Task: estimate the DFT (LDA) result for orthorhombic WRu<sub>3</sub> intermetallic (Imm2, #44).
Answer: density of electronic states g(E) within roughly 0.2 eV on either side of the Fermi level 0.827 states/eV per atom and mean Fermi speed 4.794 10⁵ m/s

Q: What does OFR2 give for tetragonal palladium aluminum fluoride PdAl<sub>2</sub>F<sub>5</sub> (P4/mmm, #123)?
A: The density of electronic states g(E) within roughly 0.2 eV on either side of the Fermi level is 0.067 states/eV per atom.